HISS predicts that a near-interface hydrogen interstitial in SiO2/4H-SiC(1-100) (amorphous SiO2 layer, 0.9 Å away from interface 1, bonded to 1 oxygen atom(s) when the charge is +1 and 1 when it is -1) (remark: one site in one model; a metastable level in HSE06; the H stays a proton, with its electrons on the stack's own atoms; the same calculation in HSE06 missed its lab check) has a defect level (+1/0) above EV of 4H-SiC of 1.95 eV and a defect level (0/-1) above EV of 4H-SiC of 2.09 eV.